DFT results

GGA-PBEsol gives Ba<sub>2</sub>IrInO<sub>6</sub> (C2/m, #12) a mean distance d<sub>avg</sub> of the 5 nearest atoms from the Ba site of 2.791 Å.